crystal, space group, method, result
Al3N2Sb, P3m1, r2SCAN+D3(BJ), density of states within about 0.2 eV of the Fermi energy 0.138 states/eV per atom; intraband plasma frequency ωp (isotropic average) 5.791 eV; in-plane Drude plasma frequency 7.065 eV; c-axis Drude plasma frequency 0.884 eV; direction-averaged ρλ 23.35 10⁻¹⁶ Ω m²; basal-plane ρλ 16.30 10⁻¹⁶ Ω m²
CaC2-type LuC2, -, PBEsol, density of states within about 0.2 eV of the Fermi energy 0.230 states/eV per atom; average electron speed at the Fermi level 10.27 10⁵ m/s; intraband plasma frequency ωp (isotropic average) 7.492 eV; in-plane Drude plasma frequency 7.093 eV; c-axis Drude plasma frequency 8.234 eV; direction-averaged ρλ 9.588 10⁻¹⁶ Ω m²